- gas-phase reaction [Lu(NEtMe)3]2 → 2 Lu(NEtMe)3: ωB97M(2)//PBE0-D3(BJ) (remark: not checked against measurements) enthalpy of dissociation at 298 K 264.0 kJ mol⁻¹
- pseudomorphic W/Zr(0001): RPBE (remark: the same calculation in r2SCAN+rVV10 missed its lab check on wetting; the slab's magnetism may be an artefact) wetting energy per atom for monolayer 1 (relative to unstrained bulk metal, negative if wetting is favorable) 1.65 eV, energy cost per atom of growing monolayer 2 from strain-free bulk metal 0.19 eV, energy cost per atom of growing monolayer 3 from strain-free bulk metal 1.02 eV, γ(1 ML/substrate) − γ(bare substrate), with μ_metal = E_bulk 2.87 J m⁻², energy released per atom on forming the first monolayer from free gas-phase atoms (positive if exothermic) 6.01 eV, E_buried − E_overlayer per film atom, for the first monolayer under the top substrate layer -0.94 eV
- InGaZnO4 in the amorphous phase, Ga atom (neighbours O at 1.83, 1.85, 1.85 and 1.92 Å; nearest metal Zn at 3.05 Å; 3.78 Å from the defect) at an O vacancy (charge +2; the missing O was bonded to 2 In, 1 Ga and 1 Zn; nearest metals Ga at 2.1 Å, In at 2.4 Å, Zn at 2.6 Å, In at 2.8 Å and Zn at 3.2 Å): LAK on r2SCAN geometries (remark: such values missed their lab check; a learned potential made the glass; includes a lasting rearrangement of the glass) ⁷¹Ga quadrupolar coupling constant C_Q 13.1 MHz, quadrupolar asymmetry parameter η_Q 0.41
- polar orthorhombic (Pca21) ZrO2 with Ge on 6.25% of the cation sites, (111) film at -2% biaxial strain, one quasi-random Zr30Ge2O64 cell, uniform polarization reversal with oxygen crossing the cation planes, through Pbcm: r2SCAN+rVV10 transition-state cell volume normalised by the number of cation sites 32.41 Å^3, calculated E_gap (at the transition state) 4.11 eV
- CaCuP (P63/mmc), cell and coordinates from the r²SCAN meta-GGA: PBEsol + Boltzmann transport with a constant mean free path (remark: not checked against measurements; it has a gap, or nearly one, in some functional, so may be no metal) orbital contribution to the transverse MR ratio (3-axis avg., B·λ = 100 T·nm) 2.1 %, orbital contribution to the transverse MR ratio (3-axis avg., B·λ = 1000 T·nm) 140 %, relative resistivity change from orbital motion in a longitudinal magnetic field, averaged over three axes at Bℓ = 100 T nm 0.11 %, relative resistivity change from orbital motion in a longitudinal magnetic field, averaged over three axes at Bℓ = 1000 T nm 2.4 %
- (0001) surface of β-Si3N4 terminated by NH2 (6.0 nm⁻²) and NH (6.0 nm⁻²), etch step (*N)SiF3 + MeOH(g) → *NH + SiF3(OCH3)(g) (MeOH breaking the last Si-N back bond; once the site has reacted with 2 HF; the site also has a dative bond), 1.50 nm² slab model: r2SCAN+rVV10 (remark: this method missed its lab check on barriers; the reference surface relaxed to a lower form) activation energy E_a with respect to the adsorbed reactant state 0.94 eV, saddle-point energy relative to the separated-reactant asymptote 0.35 eV, reverse activation barrier with respect to the adsorbed final state 1.41 eV
- wurtzite Ga0.75Sc0.25N doped with 2.08% Y on the cation sites, stress-free, Ga35Sc12YN48 SQS supercell, one configuration, monodomain: DFT (LDA) (remark: not checked against measurements) piezoelectric tensor element e33 1.67 C/m2, piezoelectric tensor element e31 -0.56 C/m2, piezoelectric tensor element e15 -0.31 C/m2, e31,f -1.37 C/m2
- methyl-functionalized amorphous SiO2 (model of SiOCH) with 2.8 Si-CH3/nm² and 1.4 OH/nm², reaction O-[C3H9Si]* + Ru(EtCp)2 → O-Ru(EtCp)* + [C3H9Si]EtCp (Ru(EtCp)2 = bis(ethylcyclopentadienyl)ruthenium) at a full inhibitor layer of hexamethyldisilazane (bound by SiMe3(NHSiMe3) + H* → SiC3H9* + SiC3H11N; 0.7 per nm²), supercell area 1.45 nm², p_gas = 10 Pa: transition-state theory on r2SCAN+rVV10 (remark: not checked against measurements; from a constrained structure, not a true saddle; one patch of a glass that a learned potential made; the slab may have a lower form; with estimated vibrations) log₁₀ of the Arrhenius prefactor for the surface reaction starting from the adsorbed state, in s⁻¹, at 250 °C 13.2, log10[k(250 °C)/s⁻¹] for the adsorbed precursor state reacting -27.9